θ-Al2O3 (C2/m), Hf on Al's site next to a vacancy of Al, charge 0, spin 1, on the Al site with 4 O at a mean 1.77 Å and the Al site with 4 O at a mean 1.77 Å, about Cs symmetry, nucleus: Al with 6 O at 1.86 to 2.02 Å, 1.89 Å from the atom with the most spin, mean of 2 alike by DD-PBE0 on HSE06 geometries (remark: the ground state is unsure) → e²qQ/h of ²⁷Al 2.62 MHz, spin density integrated over the atom's Voronoi cell -0.005 electrons
a-InGaO (In:Ga = 1:2), O atom (bonded to 2 In and 1 Ga; 3.49 Å from the defect) at an O vacancy holding one H (charge +1; as H on metal; the missing O was bonded to 1 In and 2 Ga; nearest metals Ga at 1.9 Å, In at 2.3 Å, Ga at 2.5 Å, Ga at 2.8 Å and Ga at 3.5 Å) by r2SCAN (remark: not checked against measurements; a learned potential made the glass; without the cell's charged background, about 0.2 eV higher per unit of positive charge; with the core hole its sign may differ) → initial-state O 1s core-level binding energy shift relative to the O average in the defect-free film -0.77 eV, O 1s binding energy shift in the initial-state approximation, relative to the same atom without the defect 0.03 eV
Cu2O(111) (clean surface), C atom (bonded to 2 H, O and C) of intact adsorbed EtOH, adsorbed at a surface density of 0.81 × 10¹⁴ per cm² by r2SCAN ΔSCF on r2SCAN+rVV10 geometries (remark: not checked against measurements; another termination may be more stable; the surface is metastable, as it has a lower form; includes a rearrangement of the slab) → initial-state part of the C 1s shift (relative to C bonded to 2 H, O and C in gaseous EtOH) 1.58 eV
freestanding ZrO2 membrane with (111) faces and 5 cation layers, derived from the cubic Fm-3m polymorph, under +3% in-plane biaxial strain, no adsorbates, symmetry fixed by r2SCAN+rVV10 (remark: not checked against measurements; keeps its phase only while its symmetry is held) → interlayer separation Δz between cation planes 1 and 2 (plane 1 at the surface, two-face average) 2.784 Å, interlayer separation Δz between cation planes 2 and 3 (plane 1 at the surface, two-face average) 2.844 Å